crystal; space group; system; method; remark; result
non-crystalline Ga-Zn oxide of metal composition Ga:Zn = 1:5; -; O atom (bonded to 1 Ga and 2 Zn at 1.81 to 1.96 Å), pristine, quenched model 2; r2SCAN meta-GGA; "such values missed their lab check; a learned potential made the glass"; "quadrupole coupling C_Q of ¹⁷O 4.92 MHz; field-gradient asymmetry η 0.61"
ruthenium (0001) with 100% of its fcc hollows filled by adsorbed H; -; MoO2Cl2 adsorbed, 1.01 nm² of surface per supercell; transition-state theory on optB88-vdW//r²SCAN+rVV10; "not checked against measurements; another reaction may be faster"; "Arrhenius activation energy of molecular desorption (250 °C) 0.39 eV; log10 of the rate constant of molecular desorption in s⁻¹ (150 °C) 11.5; log10 of the rate constant of molecular desorption in s⁻¹ (250 °C) 12.4; log10 of the rate constant of molecular desorption in s⁻¹ (350 °C) 13.0"
decomposition of adsorbed CCO to adsorbed CO and adsorbed atomic carbon on the Rh(111) surface; -; -; harmonic transition-state theory on r²SCAN+rVV10//rev-vdW-DF2; "the same calculation in rev-vdW-DF2 missed its lab check on barriers; the slab's lower magnetic state isn't used"; "log10 of the forward rate constant in s⁻¹ (200 °C) 8.7; log10 of the forward rate constant in s⁻¹ (300 °C) 9.4; log10 of the forward rate constant in s⁻¹ (400 °C) 9.9; log10 of the backward rate constant in s⁻¹ (300 °C, per site at unit coverages) 1.0"
the gas-phase dissociative electron attachment e⁻ + C2Cl4 → CCl2CCl + Cl⁻; -; parent molecule: tetrachloroethylene; CCSD(T)//ωB97X-D3(BJ); not checked against measurements; thermochemical threshold energy at 0 K 0.27 eV
cadmium–tin neutral-atom pair in isolation; -; lowest electronic state found, relative to the separated-atom limit; scalar-relativistic r²SCAN; not checked against measurements; "interaction energy (0.8 Å apart) 671.6 eV; interaction energy (0.9 Å apart) 423.9 eV; interaction energy (1 Å apart) 275.7 eV; interaction energy (1.1 Å apart) 181.0 eV; interaction energy (1.2 Å apart) 116.8 eV; interaction energy (1.3 Å apart) 75.33 eV"
interstitial O in amorphous In-Ga-Zn oxide (In:Ga:Zn = 1:2:1); -; -; HSE06 (relaxed in HSE06); "a learned potential made the glass; not checked against measurements, and a related check on crystals missed"; standard deviation over sites of the effective correlation energy U 0.45 eV
Ga dangling bond (backed by three As) with added F near the interface of Al2O3 on In0.5Ga0.5As(110); -; distance into In₀.₅Ga₀.₅As from interface 1: 1.1 Å (upper (110) face of In₀.₅Ga₀.₅As, Al₂O₃ overlayer); HSE06 hybrid DFT; "one site in one model; the passivant also bonds to other atoms"; "net spin moment (charge state 0) 0.00 μB; length of the F atom's shortest bond, to Al (charge state 0) 1.827 Å; intrinsic atomic orbital (IAO) charge of the F atom (charge state 0) -0.51 e"
beta-Si3N4; P63/m; Ti on Si's site next to a vacancy of N, charge -2, spin 1/2, on the N site with 3 Si at a mean 1.74 Å, about Cs symmetry, nucleus: N with 2 Si at 1.67 Å and 1 Ti at 2.01 Å, 2.01 Å from the atom with the most spin, mean of 2 alike; HSE06 hybrid DFT; -; net p spin on the atom (in its PAW sphere) -0.005 electrons